Calculated properties

Calculations on the 119Sn Mössbauer spectrum of La4Al3Sn (Pmm2) with DFT-r2SCAN yield a Sn Mössbauer isomer shift with respect to CaSnO3 or SnO2 of 1.82 mm/s, a quadrupole splitting (QS) at the Sn site of 0.63 mm/s, an EFG Vzz (Sn) of -7.31 ×10²¹ V/m² and a Sn quadrupolar asymmetry parameter ηQ of 0.54.